DFT results

amorphous-phase Y2Si2O7, reaction Si-O + NH3 → Si-NH2 + H-O of one molecule with one Si-O bond, for cleavage of one typical Si–O bond of length 1.64 Å, Si center bound to 4 O, departing O bound to 2 Si and 1 Y, angles at O of 101° and 121° to the bond; r2SCAN+rVV10 (remark: a learned potential made the glass; other bonds change too; the highest of 2 saddles; rough, as the saddle's unstable mode wasn't resolved; includes a lasting rearrangement of the glass); zero-point correction to the transition-state energy (relative to the free gas and the empty glass) 0.12 eV
hydroxylated α-cristobalite SiO2(101) (single silanols, 4.9 OH/nm²), band of the symmetric Mo-Cl stretch of Cl bonded to Mo (one mode per cell) at the reacting site before the step O-MoCl4* + H2S → O-MoCl3(SH)* + HCl (earlier: MoCl5 binds at O-H and loses Cl as HCl), lateral cell size 1.6 nm²; rev-vdW-DF2 (remark: such values missed their lab check in r2SCAN+rVV10); harmonic wavenumber 392 cm-1
a-Si:H with 10 at.% H (H12Si108 model), reaction Si-H + HBr → Si-Br + H2 of one molecule with one Si-H bond, low-product site with a 1.5 Å Si–H bond, target Si bound to 1 H and 3 Si, leaving H bound to 1 Si; transition-state theory on r2SCAN+rVV10 (remark: not checked against measurements; a learned potential made the glass; no tunnelling or back reaction); log10 of the prefactor in s⁻¹ (including the zero-point term, 25 °C) 13.3; log10 of the rate constant in s⁻¹ (once the molecule is beside the bond, 400 °C) 8.1; log10 of the prefactor in s⁻¹ (including the zero-point term, 400 °C) 13.1; log10 of the rate constant in s⁻¹ (once the molecule is beside the bond, 900 °C) 10.2; log10 of the prefactor in s⁻¹ (including the zero-point term, 900 °C) 13.1
HfB2 (P6/mmm), Ti_i migration; HSE06 on r2SCAN geometries (remark: not checked against measurements; a hybrid on so coarse a k-mesh is unreliable in a metal); migration barrier (within the (001) plane) 0.96 eV